First-principles data

Co3NiGa4 [#123] | DFT (r2SCAN) | N(EF) 0.36 per eV per atom
Ti3Ir2Cu [#65] | DFT (r2SCAN) | second-order elastic constant C11 344 GPa | second-order elastic constant C12 120 GPa | second-order elastic constant C13 158 GPa | second-order elastic constant C22 344 GPa | second-order elastic constant C23 157 GPa | second-order elastic constant C33 340 GPa